Simulation summary

We ran B3LYP-D4/C-PCM on the third transition state for cleavage of the Si–O bond in the SiO2 cluster model Si(OH)2F-OSi(OH)3 by H2F3⁻ in aqueous solution (3 further explicit waters, etchant at 1 mol/L, associative path; at this point: Si-O breaks) and found that its Si-O bond distance (bond to the leaving group) is 2.198 angstrom and its imaginary-mode frequency νi (magnitude) is 117 1/cm.